Simulation summary

According to r2SCAN+SOC, the (10-11) surface of ThCd2 [P6/mmm] (13.3 Å film) has a surface energy of 0.98 J/m².

According to BLYP, the (1 0 0) surface of strontium manganese antimonide (SrMnSb2) [P4/nmm] (8.7 Å slab) (remark: not the ground state; doubtful: it includes the strain energy of another functional's geometry) has a surface energy of 0.47 J/m².

At the HSE03 level, the (1 0 0) surface of SrRhZn intermetallic [P4/nmm] (11.2 Å slab) (remark: doubtful: it includes the strain energy of another functional's geometry) shows a surface energy of 0.86 J/m².

According to r2SCAN+rVV10, the (0 0 1) surface of sodium rhodium fluoride (NaRhF6) [Fm-3m] (12.5 Å slab) (remark: doubtful: it includes the strain energy of another functional's geometry) has a surface energy of 0.09 J/m².

According to rVV10, the (0001) surface of rhodium metal (Rh) [R-3m] (19.6 Å slab) (remark: doubtful: it includes the strain energy of another functional's geometry) has a surface energy of 2.25 J/m².

According to DFT (r2SCAN), the (1 1 0) surface of WTaGe2Si2 [P4/mmm] (9.3 Å slab) has a surface energy of 2.06 J/m².

According to DFT (r2SCAN), the (0 0 1) surface of tantalum tungsten carbide (Ta3W2C5) [Immm] (15.5 Å slab) has a surface energy of 2.55 J/m².

According to PET-MAD-S 1.6+D3(BJ) (machine-learned potential), the (10-10) surface of Sc2S3 [R-3c] (3.7 Å film) has a surface energy of 0.66 J/m².